DFT results

According to PBEsol ΔSCF on r2SCAN geometries, the Sr–vacancy complex (Sr_La–V_O) in rhombohedral perovskite LaAlO₃ (charge +1, atom: Sr with 11 O at 2.58 to 2.79 Å and 3 Al at 3.20 to 3.26 Å, part of the defect) (remark: such values missed their lab check, which had only other elements) has a core-level Sr 3d binding-energy shift (relative to Sr on La's site at charge -1) of 0.37 eV.